First-principles data

ScCr₃O₉ (Cc) was studied in HSE, where its calculated band gap equals 2.27 eV.
Within HSE, C15H14O6 (P21) is found to have a calculated band gap of 4.82 eV.
Within HSE, Ba₂NpSbS₆ (P4/mmm) is found to have a calculated band gap of 0.00 eV.
Ba₆Te₃Se₂S (C2/m) was studied in r²SCAN+rVV10, where its calculated band gap equals 1.93 eV.
Within r²SCAN, InIrO₄ (P2/c) is found to have a calculated band gap of 0.00 eV.
Within HSE, K₂Ni₂ZrS₄ (P-1) is found to have a calculated band gap of 0.71 eV.
Y₂Pd₄GaSi₃ (P-4m2) was studied in r²SCAN, where its calculated band gap equals 0.00 eV.
Ba₄GaSn (P-1) was studied in r²SCAN, where its calculated band gap equals 0.00 eV.
Ca₂W₃O₈ (Cm) was studied in GW (G₀W₀@r²SCAN), where its calculated band gap equals 2.16 eV.
Within HSE, Ba₃Mg₂Sb₄ (C2/m) is found to have a calculated band gap of 0.00 eV.
Within HSE, Ca₃BiP (C2/m) is found to have a calculated band gap of 1.19 eV.
Cu₄MnCl₆F (F-43m) was studied in r²SCAN+U, where its calculated band gap equals 0.00 eV.
Within r²SCAN, La₂Rh₃AgSn₄ (P-4m2) is found to have a calculated band gap of 0.00 eV.
Within HSE, FeSb₄ (C222₁) is found to have a calculated band gap of 0.84 eV.
Within HSE, CaGeSe2 (P21/m) is found to have a calculated band gap of 1.26 eV.
Within r²SCAN+rVV10, K2TlInBr4 (P2/m) is found to have a calculated band gap of 3.04 eV.
Within HSE, Ce3NiSi3 (Imm2) is found to have a calculated band gap of 0.00 eV.
Within HSE, YTa(PO4)2(SO4) (Cc) is found to have a calculated band gap of 4.80 eV.
Within HSE, AuPuI₆ (P-1) is found to have a calculated band gap of 1.13 eV.
Within HSE, RbSrPdF₆ (Imma) is found to have a calculated band gap of 3.32 eV.
Within HSE, Ir₂Si (Fm-3m) is found to have a calculated band gap of 0.00 eV.
C₃₀H₄₀N₂O₂S₄ (P-1) was studied in HSE, where its calculated band gap equals 1.58 eV.
H-type La2Si2O7 (P-1) was studied in HSE, where its calculated band gap equals 6.54 eV.
RaCa₂MgSi₂O₈ (P-3) was studied in HSE, where its calculated band gap equals 6.67 eV.